{"formula": "wurtzite CoO(0001) with 5.7 bridging OH per nm² (a model of cobalt's native oxide) versus methylated amorphous SiO2 (a model of SiOCH), with 2.8 Si-CH3 and 1.4 OH per nm²", "case": "initial uptake of bis(ethylcyclopentadienyl)ruthenium after the inhibitor butanethiol (100 Pa; a layer with a one-molecule gap in each cell wherever it stays), p_precursor = 10 Pa", "xc": "transition-state theory on r2SCAN+rVV10 (no better than guessing on published processes)", "remark": "this method missed its lab check on sticking probabilities; first steps on ideal surfaces, not a film's selectivity; one patch of a glass that a learned potential made; the limits are for a further step that takes 1 s or no time; the slab may have a lower form; this approach missed its lab check on selectivity; uptake on SiOCH may be too high; uptake on oxidised Co may be too low", "lower limit of log10 of the uptake rate on oxidized Co over that on SiOCH at 150 °C": -16.6, "upper limit of the common logarithm of the ratio of the uptake rate on oxidized cobalt to that on SiOCH at 150 °C": -12.7}